DFT results

r2SCAN on r2SCAN+rVV10 geometries run on amorphous GeSe2, reaction Ge-Se + HBr → Ge-Br + H-Se of one molecule with one Ge-Se bond, at one 2.5 Å bond picked for a low transition state, with the attacked Ge bonded to 3 Se, and the leaving Se to 2 Ge at an angle of 93° to the bond (remark: barely checked against measurements; a learned potential made the glass; probably about 0.2 eV too low, to judge by coupled cluster on molecules) finished: barrier height ΔE‡ relative to the infinitely separated molecule and glass = 0.47 eV, Ea (from the molecule's lowest state next to the bond) = 0.62 eV
r2SCAN+rVV10 run on vitreous Hf2Si2O5N2, reaction Hf-N + H2 → Hf-H + H-N of one molecule with one Hf-N bond, site: 2.05 Å Hf–N bond selected for low product energy, Hf coordinated by 3 N and 3 O, leaving N by 1 Si and 2 Hf, angles to the bond 116° and 130° (remark: barely checked against measurements; a learned potential made the glass; probably about 0.2 eV too low, to judge by coupled cluster on molecules; the search is unsure in glasses with a metal; the attacked bond doesn't fully break) finished: barrier height ΔE‡ relative to the infinitely separated molecule and glass = 0.82 eV, Ea (from the molecule's lowest state next to the bond) = 0.46 eV
rev-vdW-DF2 on r2SCAN+rVV10 geometries run on hydrogenated amorphous silicon carbide (SiC:H) with 42% H (modelled as Si40C44H60), reaction Si-C + H2S → Si-SH + H-C of one molecule with one Si-C bond, at one 1.86 Å bond picked as typical, with the attacked Si bonded to 1 H and 3 C, and the leaving C to 4 Si at angles of 95°, 104° and 109° to the bond (remark: barely checked against measurements; the glass is a bond-switching model; probably about 0.2 eV too low, to judge by coupled cluster on molecules) finished: barrier height ΔE‡ relative to the infinitely separated molecule and glass = 3.16 eV, Ea (from the molecule's lowest state next to the bond) = 2.63 eV
rev-vdW-DF2 on r2SCAN+rVV10 geometries run on amorphous SiOCN with 11 at.% H (Si40O40N18C10H14 model), reaction Si-O + HBr → Si-Br + H-O of one molecule with one Si-O bond, single typical site: bond length 1.64 Å, Si under attack with 2 O and 2 C neighbors, departing O with 2 Si neighbors and a bond angle of 120° (remark: barely checked against measurements; the glass is a bond-switching model; probably about 0.2 eV too low, to judge by coupled cluster on molecules; a higher saddle may lie on the way) finished: barrier height ΔE‡ relative to the infinitely separated molecule and glass = 1.98 eV, Ea (from the molecule's lowest state next to the bond) = 0.97 eV
r2SCAN on r2SCAN+rVV10 geometries run on phosphosilicate glass (PSG) with P:Si = 1:8 (Si32P4O74 model), reaction Si-O + H2S → Si-SH + H-O of one molecule with one Si-O bond, attack at the Si of one SiO4 unit, 1.63 Å bond picked for low final-state energy, leaving O shared by 2 Si with a bridging angle of 137° (remark: barely checked against measurements; the glass is a bond-switching model; probably about 0.2 eV too low, to judge by coupled cluster on molecules) finished: barrier height ΔE‡ relative to the infinitely separated molecule and glass = 3.03 eV, Ea (from the molecule's lowest state next to the bond) = 3.19 eV
HSE06-D3(BJ)//r2SCAN+rVV10 run on α-cristobalite SiO2(101) with 4.9 single silanols per nm², reaction O-H* + Co(iPr-amd)2 → O-Co(iPr-amd)* + HiPr-amd (first ligand exchange; iPr-amd = N,N'-diisopropylacetamidinato), 1.63 nm² cell (remark: r2SCAN+rVV10 missed its lab check on barriers; a spin crossing wasn't calculated) finished: TS energy vs. separated reactants = -1.10 eV, Ea,rev (from adsorbed products) = 0.87 eV, overall barrier height, largest energy difference between any state and a later, higher one, counting desorption = 1.39 eV